NaMg4LaBi4 (P2/m) by BLYP+D3 => hole mass (harmonic mean over directions) 0.177 m_e
MoO3, sheet, +0.75% biaxial strain in its plane by GLLB-SC => hole mass (harmonic mean over directions) 1.340 m_e